NbTiC (space group #166), neutral Ti vacancy, 24-atom cell, from the pure elements by r2SCAN => E$_{form}$ 4.32 eV
NiCoRu$_2$Ge$_4$ (space group #8), (010) face, 9.3 Å film by PBEsol => surface energy γ 1.82 J/m^2